First-principles data

compound & symmetry & method & formation enthalpy [eV/atom] \\
\hline
GaSiO$_3$ & P$\bar{3}$1m & MACE-MPA-0 (machine-learned potential) & -2.41 \\